Computed values

r2SCAN-D4//ωB97X-D3(BJ) run on gas-phase ion-pair formation e⁻ + Re(OMe) → Re⁺ + OCH3⁻ + e⁻ (remark: not checked against measurements) finished: thermochemical threshold energy at 0 K = 8.95 eV